Simulation summary

## PdPt3As8 (space group R-3, #148)
PET-OMAD-S (machine-learned potential) results
shear modulus (Hill average): 71.62 GPa
Young's modulus (Hill average): 182.7 GPa
highest zone-centre vibration of the computed cell: 272.4 cm⁻¹
energy of mixing from PtAs2 and PdAs2 in the Pa-3 structure: -0.933 meV/atom
Poisson's ratio (Hill average): 0.275
longitudinal speed of sound in a polycrystal: 4.816 km/s

## LiCaZrAu (space group F-43m, #216)
PET-OMAD-S+D3(BJ) (machine-learned potential) results
shear modulus (Hill average): 31.10 GPa
Young's modulus (Hill average): 82.27 GPa
elastic constant C11: 104.5 GPa
elastic constant C12: 63.78 GPa
elastic constant C44: 41.30 GPa
Poisson's ratio (Hill average): 0.323

## Cd2La3In (space group P4/mmm, #123)
SevenNet-0 (machine-learned potential) results
shear modulus (Hill average): 6.92 GPa
Young's modulus (Hill average): 19.72 GPa
elastic constant C11: 47.78 GPa
elastic constant C12: 42.51 GPa
elastic constant C13: 43.07 GPa
elastic constant C33: 47.70 GPa

## MgCd2Hg2O5 (space group P1, #1)
GGA-PBEsol results
shear modulus (Hill average): 13.29 GPa
Young's modulus (Hill average): 38.21 GPa
highest zone-centre vibration of the computed cell: 507.7 cm⁻¹
Poisson's ratio (Hill average): 0.438
longitudinal speed of sound in a polycrystal: 3.932 km/s
transverse speed of sound in a polycrystal: 1.310 km/s

## InGa2AlSb4 (space group I-42m, #121)
rVV10 results
shear modulus (Hill average): 23.93 GPa
Young's modulus (Hill average): 60.48 GPa
elastic constant C11: 64.67 GPa
elastic constant C12: 31.35 GPa
elastic constant C13: 31.67 GPa
elastic constant C33: 65.26 GPa

## GaAl5N4P2 (space group P3m1, #156)
PET-MAD-S 1.6 (machine-learned potential) results
shear modulus (Hill average): 74.63 GPa
Young's modulus (Hill average): 191.6 GPa
elastic constant C11: 233.2 GPa
elastic constant C12: 88.72 GPa
elastic constant C13: 99.56 GPa
elastic constant C33: 294.9 GPa

## MgHg5S3Se3 (space group P3m1)
PET-MAD-S 1.6+D3(BJ) (machine-learned potential) results
shear modulus (Hill average): 13.82 GPa
Young's modulus (Hill average): 38.14 GPa
elastic constant C11: 71.03 GPa
elastic constant C12: 45.94 GPa
elastic constant C13: 38.88 GPa
elastic constant C33: 86.02 GPa

## Mo2Zn (space group P-3m1)
SevenNet-l3i5 (machine-learned potential) results
shear modulus (Hill average): 35.82 GPa
Young's modulus (Hill average): 100.8 GPa
elastic constant C11: 228.6 GPa
elastic constant C12: 135.5 GPa
elastic constant C13: 156.9 GPa
elastic constant C33: 293.0 GPa